First-principles data

Nb2Mg4O9 (P3, no. 143) by DFT (PBEsol) (remark: doubtful) → me* 4.70 m0
C7H4NiO2S7 (C2/c, no. 15), at 1 GPa by rVV10 → me* 3.19 m0
CdMgS2 (P3m1, no. 156), +2% biaxial strain in the (10-10) plane by HSE06 hybrid DFT → me* 0.22 m0
RhSrO6Br (P312, no. 149) by DFT (PBEsol) (remark: doubtful) → me* 1.94 m0
SiO2 (P212121), +2% biaxial strain in the (010) plane by r2SCAN meta-GGA → me* 0.55 m0 [experiment: SiO2 (amorphous): electron mass 0.5 m_e (film, tunnelling effective mass, thermally grown thin oxide, Fowler-Nordheim tunnelling)]
Ga2TlAg3Se6 (I-4, no. 82) by r2SCAN meta-GGA → me* 0.05 m0
C8H6I4 (P-1, no. 2) by SCAN (remark: doubtful) → me* 5.03 m0
Ga4CdP4Se (Cm, no. 8) by DFT (PBEsol) (remark: doubtful: it relaxed to a cell whose proportions differ from the given one's by over 8%) → me* 0.10 m0
BaP2O4H4 (Ccce, no. 68), +1% uniaxial strain along [001], other dimensions held by MS-B86bl → me* 0.74 m0
chalcopyrite copper thiogallate by HSE06 hybrid DFT → me* 0.20 m0 [experiment: electron mass 0.13 m_e (phase-shift-difference)]
Sn2HfS5Se (Cm, no. 8) by vdW-DF-cx → me* 0.94 m0
CaRb2F2I2 (I4/mmm, no. 139) by AK13 (remark: doubtful) → me* 3.28 m0
AlOsKH6 (P312, no. 149) by DFT-LDA → me* 0.88 m0
Rb3VSeTe3 (R3m) by DFT-LDA → me* 0.99 m0
Zr2HfSe6 (P-31c, no. 163) by r2SCAN+D3(BJ) → me* 0.51 m0
SrAsH (R3m), +1.5% biaxial strain in the (0001) plane by r2SCAN+rVV10 → me* 0.38 m0
AgAlSe2 (Ibam) by DFT (PBEsol) → me* 0.19 m0
C6H17PN2O5 (P-1, no. 2) by r2SCAN meta-GGA → me* 0.82 m0
scheelite-type lutetium vanadate, +2.25% shear strain between [001] and [100] by DFT (PBEsol) (remark: doubtful: the differences between the cells may be largely numerical noise or rounding) → me* 2.07 m0
PNO2F6 (C2/m) by DFT-LDA (remark: doubtful) → me* 8.55 m0
LaSH (P-6m2, no. 187) by PBEsol+SOC → me* 0.37 m0
Nb2SrBa3O9 (P-3m1, no. 164), +2.25% shear strain between [0001] and [11-20] by r2SCAN meta-GGA (remark: doubtful) → me* 0.88 m0
GeH3F2NOS (P-1), at 0.5 GPa by rVV10 (remark: doubtful) → me* 1.03 m0
C26H26Br2N2Se3 (P-1, no. 2) by OFR2 → me* 1.77 m0